Simulation summary

rhombohedral Pb₄MgSe₅ (space group No. 166) by r2SCAN+rVV10 → cell volume per atom 27.2 Å³/atom
triclinic BaCa₂CuF₈ (space group No. 2) by r²SCAN → E_above_hull 87 meV/atom, cohesion energy 4.98 eV per atom, crystal density 4.01 g/cm^3
monoclinic SrLaMnN₄ (space group No. 11) by r²SCAN → VB1–VB2 splitting 0.00 eV
monoclinic CsMo₂O₃(PO₄)₂ (space group No. 14) by r2SCAN+U → separation of the two highest valence bands in the VBM spin channel 0.00 eV
orthorhombic C₉H₁₉AlN₂ (space group No. 59) by r2SCAN+rVV10 → formation energy per atom -0.18 eV per atom
La6P3Se2S (space group C2/m) by r2SCAN+rVV10 → La 5d orbital occupancy per atom 2.0, La 4f orbital occupancy per atom 0.2, normalized first moment of the occupied La 4f projected density of states about E_F -2.44 eV, P 3p orbital occupancy per atom 3.8, normalized first moment of the occupied P 3p projected density of states about E_F -2.60 eV, Se 4p orbital occupancy per atom 4.5
hexagonal DyZnGa (space group No. 194) by r²SCAN → bare conduction-electron plasma energy E_p 3.92 eV, minimum principal-axis bare plasma energy ħω_p,min 2.64 eV, lowest plasmon energy ħω_pl 13.97 eV, plasmonic figure of merit −ε′/ε″ at 633 nm 0.38, solar energy absorption of an opaque layer 44 %, daylight transmittance of a 10 nm film 39 %
TlCrSnCl6 (space group P312) by r2SCAN+U+rVV10 → effective mass of holes in the a–b plane 7.6 m0, c-axis hole effective mass 8.0 m0